DFT results

Mg2AgAl (Amm2); r²SCAN; field gradient Vzz (Ag) 3.87 ×10²¹ V/m²; field gradient's asymmetry (Ag) 0.95; field gradient Vzz (Al) 2.17 ×10²¹ V/m²; field gradient's asymmetry (Al) 0.27; quadrupole coupling size (Al) 7.70 MHz; highest NQR line (Al) 2.28 MHz
Mg-Ti-Pd compound MgTi₃Pd₁₂ (P4/mmm); r²SCAN; field gradient Vzz (Mg) 0.27 ×10²¹ V/m²; field gradient's asymmetry (Mg) 0.00; quadrupole coupling size (Mg) 1.31 MHz; highest NQR line (Mg) 0.392 MHz
Ti-Nb compound TiNb (P4/nmm); r²SCAN; field gradient Vzz (Ti) -0.18 ×10²¹ V/m²; field gradient's asymmetry (Ti) 0.51; quadrupole coupling size (Ti) 1.07 MHz; highest NQR line (Ti) 0.224 MHz; field gradient Vzz (Nb) -2.14 ×10²¹ V/m²; field gradient's asymmetry (Nb) 0.47
niobium antimonide (NbSb₂) (C2/m); r²SCAN; field gradient Vzz (Nb) -6.46 ×10²¹ V/m²; field gradient's asymmetry (Nb) 0.27; quadrupole coupling size (Nb) 50.0 MHz; highest NQR line (Nb) 8.29 MHz
Sc3Zn3O (Fd-3m); r²SCAN; field gradient Vzz (Sc) -1.28 ×10²¹ V/m²; field gradient's asymmetry (Sc) 0.19; quadrupole coupling size (Sc) 6.83 MHz; highest NQR line (Sc) 1.46 MHz; field gradient Vzz (O) -1.28 ×10²¹ V/m²; field gradient's asymmetry (O) 0.00
Nb-W compound Nb₈W (I4/mmm); r²SCAN; field gradient Vzz (W) -0.22 ×10²¹ V/m²; field gradient's asymmetry (W) 0.00
CaCo2Ga2B (P4/mmm); r²SCAN; field gradient Vzz (B) 1.82 ×10²¹ V/m²; field gradient's asymmetry (B) 0.00; quadrupole coupling size (B) 1.79 MHz; highest NQR line (B) 0.893 MHz
barium calcium nickel germanide (BaCaNi₃Ge₂) (Pmma); r²SCAN; field gradient Vzz (Ba) -21.0 ×10²¹ V/m²; field gradient's asymmetry (Ba) 0.48; quadrupole coupling size (Ba) 120 MHz; highest NQR line (Ba) 62.3 MHz; field gradient Vzz (Ca) 2.39 ×10²¹ V/m²; field gradient's asymmetry (Ca) 0.94
zirconium niobium aluminum carbide (ZrNbAlC) (P6₃mc); r²SCAN; field gradient Vzz (C) 0.11 ×10²¹ V/m²; field gradient's asymmetry (C) 0.00
cesium lead rhodium fluoride (CsPbRhF₆) (Imma); r²SCAN; field gradient Vzz (Cs) 5.92 ×10²¹ V/m²; field gradient's asymmetry (Cs) 0.14; quadrupole coupling size (Cs) 0.491 MHz; highest NQR line (Cs) 0.105 MHz; field gradient Vzz (Pb) -19.2 ×10²¹ V/m²; field gradient's asymmetry (Pb) 0.72
nickel gold selenide (Ni₅AuSe₈) (F4̄3m); r²SCAN; field gradient Vzz (Au) 0.00 ×10²¹ V/m²
Cu6GeTaS8 (P63mc); r²SCAN; field gradient Vzz (Ge) -0.29 ×10²¹ V/m²; field gradient's asymmetry (Ge) 0.00; quadrupole coupling size (Ge) 1.35 MHz; highest NQR line (Ge) 0.225 MHz; field gradient Vzz (Ta) 1.16 ×10²¹ V/m²; field gradient's asymmetry (Ta) 0.00
Sc4IrBi (P21/m); r²SCAN; field gradient Vzz (Bi) 36.6 ×10²¹ V/m²; field gradient's asymmetry (Bi) 0.05; quadrupole coupling size (Bi) 373 MHz; highest NQR line (Bi) 62.2 MHz
aluminum tin selenide (AlSnSe₂) (I4/mcm); r²SCAN+rVV10; field gradient Vzz (Al) -0.71 ×10²¹ V/m²; field gradient's asymmetry (Al) 0.00; quadrupole coupling size (Al) 2.53 MHz; highest NQR line (Al) 0.759 MHz; field gradient Vzz (Sn) -36.9 ×10²¹ V/m²; field gradient's asymmetry (Sn) 0.00
CeNBr (P4/nmm); r²SCAN+rVV10; field gradient Vzz (Ce) 14.7 ×10²¹ V/m²; field gradient's asymmetry (Ce) 0.00; field gradient Vzz (N) 0.41 ×10²¹ V/m²; field gradient's asymmetry (N) 0.00; quadrupole coupling size (N) 0.203 MHz; highest NQR line (N) 0.152 MHz
Ti-Nb-Mo-Zn compound TiNbMoZn (P4mm); r²SCAN; field gradient Vzz (Ti) 0.78 ×10²¹ V/m²; field gradient's asymmetry (Ti) 0.00; quadrupole coupling size (Ti) 4.66 MHz; highest NQR line (Ti) 0.999 MHz; field gradient Vzz (Nb) 4.41 ×10²¹ V/m²; field gradient's asymmetry (Nb) 0.00
palladium zinc silicide (Pd₄Zn₃Si) (I4/mmm); r²SCAN; field gradient Vzz (Pd) -2.31 ×10²¹ V/m²; field gradient's asymmetry (Pd) 0.73; quadrupole coupling size (Pd) 36.8 MHz; highest NQR line (Pd) 10.2 MHz; field gradient Vzz (Si) -0.06 ×10²¹ V/m²; field gradient's asymmetry (Si) 0.00
Sc2Mo4Ga3C3 (C2/c); r²SCAN; field gradient Vzz (Sc) -1.06 ×10²¹ V/m²; field gradient's asymmetry (Sc) 0.83; quadrupole coupling size (Sc) 5.63 MHz; highest NQR line (Sc) 1.12 MHz
La-Co-In compound La₁₂Co₅In (Immm); r²SCAN; field gradient Vzz (In) 1.49 ×10²¹ V/m²; field gradient's asymmetry (In) 0.39; quadrupole coupling size (In) 27.8 MHz; highest NQR line (In) 4.57 MHz
K₄Er(P₃O₉)₂Cl·3H₂O (P6₃/m); r²SCAN; field gradient Vzz (H) 3.59 ×10²¹ V/m²; field gradient's asymmetry (H) 0.13; quadrupole coupling size (H) 0.248 MHz; highest NQR line (H) 0.194 MHz; field gradient Vzz (P) -8.42 ×10²¹ V/m²; field gradient's asymmetry (P) 0.57
Ti-Ga-Al compound Ti₅GaAl₄ (P4/mmm); r²SCAN; field gradient Vzz (Ga) -8.82 ×10²¹ V/m²; field gradient's asymmetry (Ga) 0.00; quadrupole coupling size (Ga) 36.5 MHz; highest NQR line (Ga) 18.2 MHz
AsPoBr (P3m1); r²SCAN+rVV10; field gradient Vzz (Br) 10.4 ×10²¹ V/m²; field gradient's asymmetry (Br) 0.00; quadrupole coupling size (Br) 78.0 MHz; highest NQR line (Br) 39.0 MHz
RbNa2TlI4 (P2/m); r²SCAN+rVV10; field gradient Vzz (Rb) -1.82 ×10²¹ V/m²; field gradient's asymmetry (Rb) 0.24; quadrupole coupling size (Rb) 5.86 MHz; highest NQR line (Rb) 2.96 MHz; field gradient Vzz (Tl) -3.29 ×10²¹ V/m²; field gradient's asymmetry (Tl) 0.09
calcium copper germanide (CaCu₂Ge₂) (P4/nmm); r²SCAN; field gradient Vzz (Ca) 1.10 ×10²¹ V/m²; field gradient's asymmetry (Ca) 0.00; quadrupole coupling size (Ca) 1.09 MHz; highest NQR line (Ca) 0.233 MHz